First-principles data

Within r2SCAN meta-GGA, the (110) surface of CoPd3Ni3 (Imm2) (10.6 Å film) is found to have a density of states within about 0.2 eV of the Fermi energy of 0.932 states/eV per atom, a spin polarization ratio near the Fermi energy of -77.59 % and a maximum local spin moment of 2.155 μ_B.
Within HISS, an orthorhombic ordered Hg0.5Zn0.5Te(100) slab (Pna2_1) (3.8 Å slab) is found to have a conduction band minimum below the vacuum level of 3.43 eV.
Within HSE06 hybrid DFT, a neutral Ga vacancy in YRu2Ga2C (P4/mmm) (24-atom cell, from the pure elements) (remark: doubtful: it includes the strain energy of another functional's geometry) is found to have an energy of formation of 1.44 eV.
Pd substituting for Pt in Pt2Cu5Ge (Pbam) (1 in 8) was studied in DFT (PBEsol), where its energy of substitution equals 0.05 eV.
Within HSE06 hybrid DFT, a monoclinic Rb2ZrCl4Br2(010) slab (C2/m) (10.9 Å slab) is found to have a ⟨dNN⟩ of 2.718 Å, a slab thickness between the outermost nuclei of 10.79 Å and a minimum atomic pair distance r_min of 2.429 Å.
Within r2SCAN meta-GGA, the Br_S defect (site 3 of 4) in triclinic TaReS4 (P-1) (substitution level 1/24) (remark: doubtful: it includes the strain energy of another functional's geometry) is found to have an energy of substitution of 0.05 eV.
monoclinic Li2TlAsSeS3 (Cm) was studied in HSE06 hybrid DFT, where its average volume per atom equals 23.6 Å3/atom.
Within DFT (PBEsol), the Ga_Sn defect in monoclinic MgSnP2O8 (C2/m) (substitution level 1/4) is found to have a net μ_spin per cell of 0.947 μ_B and a maximum local spin moment of 0.078 μ_B.